K<sub>3</sub>NiO<sub>2</sub> (space group P4<sub>2</sub>/mnm, No. 136); WC (remark: doubtful: it includes the strain energy of another functional's geometry); formation energy -1.02 eV/atom